Simulation summary

Within LDA, Mg2PdBi (P4/mmm) (remark: doubtful) is found to have a mean Fermi velocity ⟨vF⟩ of 8.256 10⁵ m/s. ZnZrSc₂ (P4/mmm) was studied in r2SCAN-L (remark: doubtful), where its mean Fermi velocity ⟨vF⟩ equals 2.263 10⁵ m/s. L12 Fe3Ni (Pm-3m) was studied in WC (remark: doubtful), where its mean Fermi velocity ⟨vF⟩ equals 2.416 10⁵ m/s. TaRhAl2 (P4/mmm) was studied in SOGGA (remark: doubtful), where its mean Fermi velocity ⟨vF⟩ equals 5.027 10⁵ m/s. CuPdYLa (F4̄3m) was studied in HSE06 (remark: doubtful), where its mean Fermi velocity ⟨vF⟩ equals 5.089 10⁵ m/s. L12 Cu₃Ag (Pm3̄m) was studied in TM (remark: doubtful), where its mean Fermi velocity ⟨vF⟩ equals 8.456 10⁵ m/s. Within LDA, AuZr₃ (P4/mmm) (remark: doubtful) is found to have a mean Fermi velocity ⟨vF⟩ of 2.738 10⁵ m/s. PtSrBa (P3m1) was studied in HSE03 (remark: doubtful), where its mean Fermi velocity ⟨vF⟩ equals 4.239 10⁵ m/s. Within HSE06, CuAgYLa (P4mm) (remark: doubtful) is found to have a mean Fermi velocity ⟨vF⟩ of 5.025 10⁵ m/s. Within r2SCAN+D3(BJ), Sr2RhGa (R3m) (remark: doubtful) is found to have a mean Fermi velocity ⟨vF⟩ of 4.055 10⁵ m/s. Ti3Te (Pm-3m) was studied in LDA (remark: doubtful), where its mean Fermi velocity ⟨vF⟩ equals 2.461 10⁵ m/s. Within r²SCAN, GaPdZr₂ (P4/mmm) (remark: doubtful) is found to have a mean Fermi velocity ⟨vF⟩ of 4.003 10⁵ m/s.